Simulation summary

Compound	Symmetry	Case	Functional	Longest O bond length in the first coordination shell [angstrom]	Mean strain normal to the load axis [%]
AlGaO3	Cm	uniaxial [010] strain of +2%	PBE	2.099	-0.487